Computed values

PBE+D3(BJ) predicts that a sheet of CaBr2 has an electron affinity of 2.80 eV. HSE06@PBE predicts that lithium aluminate(001) (P4<sub>1</sub>2<sub>1</sub>2) (9.4 Å film) has an ionization energy of 7.67 eV. PBE gives hafnium titanate(110) (C2/m) (10.9 Å film) (remark: doubtful: it includes the strain energy of another functional's geometry) a surface energy of 0.58 J/m2. r²SCAN+rVV10 predicts that ZrMg (R-3m) (remark: doubtful: it includes the strain energy of another functional's geometry) has a formation energy of 0.08 eV/atom. PBEsol gives Pt<sub>2</sub>SrBaAs<sub>2</sub> (P-3m1) (remark: doubtful) a density of states within about 0.4 eV of the Fermi level of 0.522 states/eV per atom. PBEsol gives MnLiAs(100) (P4/nmm) (9.6 Å film) (remark: not the ground state) a mean distance to the nearest neighbour of 2.395 Å, a distance between the film's outermost nuclei of 8.141 Å and a shortest distance between two atoms of 2.299 Å. PBE+D3(BJ) gives a neutral Sn-on-Ti antisite defect (Sn<sub>Ti</sub>) in Sn<sub>2</sub>TiSe<sub>6</sub> (P-3m1) (36-atom cell, from the pure elements) a formation energy of 2.21 eV. revPBE gives the (11-20) surface of delta-WN (P-6m2) (8.6 Å film) a work function of 4.16 eV. Measurements on WN (phase not stated) find a work function of 5 eV. HSE06 predicts that TiZrS<sub>4</sub>(010) (P2<sub>1</sub>/m) (5.5 Å film) has a theoretical band gap of 1.26 eV. HSE06@PBE predicts that ZnCdS<sub>2</sub>(11-20) (R3m) (3.9 Å film) has an electron affinity of 3.36 eV. PET-OMat-S (machine-learned potential) predicts that AgCo<sub>2</sub>(110) (I4/mmm) (3.8 Å film) has a surface energy of 1.61 J/m2. PET-OMat-S (machine-learned potential) gives germanium diselenide(110) (I-42d) (10.7 Å film) a surface energy of 0.39 J/m2. PBE gives zirconium titanate(100) (Pmn2<sub>1</sub>) (5.9 Å film) a mean distance to the nearest neighbour of 1.850 Å, a distance between the film's outermost nuclei of 5.186 Å and a shortest distance between two atoms of 1.813 Å. MACE-MPA-0 (machine-learned potential) predicts that BiK<sub>4</sub>SbO<sub>5</sub> (Amm2) (remark: doubtful: the cell and its end members may not have kept one structure) has an energy of mixing from K4Sb2O5 and K4Bi2O5 in the Amm2 structure of 16.59 meV/atom. r2SCAN predicts that AlB2-type yttrium diboride(11-20) (11.5 Å film) has a work function of 2.95 eV. PBE predicts that the (010) surface of příbramite (copper antimony diselenide) (6.1 Å film) has an ionization energy of 4.96 eV. As measured, CuSbSe2 (Pnma) has an ionisation energy of 4.88 eV (hydrazine solution-processed film). MS2 gives a Si-on-Ga substitution (Si<sub>Ga</sub>) in GaInS<sub>2</sub> (P6<sub>3</sub>mc) (under +1.5% of biaxial strain in the (0001) plane, 12.5% Si) (remark: doubtful) a net spin moment of the cell of 0.298 μB and a largest spin moment on one atom of 0.021 μB. PBE predicts that a neutral In-site vacancy (V<sub>In</sub>) (11-fold site) in BiIn<sub>2</sub> (P-6m2) (27-atom cell) has a density of states within about 0.4 eV of the Fermi level of 0.469 states/eV per atom. LDA gives WTaN<sub>2</sub>(11-20) (P3m1) (7.5 Å film) a work function of 4.18 eV. HSE06@PBE predicts that rocksalt rubidium chloride(001) (16.3 Å film) has a theoretical band gap of 6.09 eV. As measured, bulk RbCl (Fm-3m) has a band gap of 8.3 eV. r²SCAN+D3(BJ) gives a two-dimensional structure of 1T-vanadium disulfide (4 layers) a cleavage energy of 0.53 J/m2. PBEsol gives Al<sub>4</sub>Ni<sub>3</sub>(001) (C2/m) (4.5 Å film) a work function of 4.51 eV. HSE06 predicts that willemite-II silicon nitride (I-43d) has a theoretical widest gap near the Fermi level of 5.541 eV and a theoretical gap between filled and empty levels of 5.541 eV. When Si3N4 (amorphous) is measured, the band gap is 5.0 eV (stoichiometric). MACE-MPA-0 (machine-learned potential) gives TaNbAsP (Pmm2) a formation energy of -0.74 eV/atom.